Q: What does PBE give for lead replacing copper (Pb_Cu) in chalcopyrite copper indium diselenide [I-42d] (25% Pb)?
A: The length of lattice vector a is 6.063 Å, the c lattice constant is 12.24 Å, the average nearest-neighbor distance at the 4-coordinate dopant site is 2.944 Å and the lattice volume change on a per-atom basis is 10.39 %.

Task: estimate the PBEsol result for indium replacing titanium (In_Ti) in titania [I41/amd] (under +2.4% of biaxial strain in the (001) plane, 1 in 8).
Answer: length of lattice vector a 6.042 Å, c lattice constant 8.328 Å, average nearest-neighbor distance at the 4-coordinate dopant site 2.020 Å and lattice volume change on a per-atom basis 3.777 %